1. MnCo3 [R-3m]: r²SCAN shear modulus G 103 GPa, modulus of elasticity 258 GPa
2. YZnSn [#194]: PBEsol shear modulus G 50 GPa, modulus of elasticity 121 GPa
3. MgFeSi(PO4)3 [#161]: r²SCAN+U shear modulus G 72 GPa, modulus of elasticity 188 GPa
4. LiRu2Si [#225]: r²SCAN shear modulus G 102 GPa, modulus of elasticity 264 GPa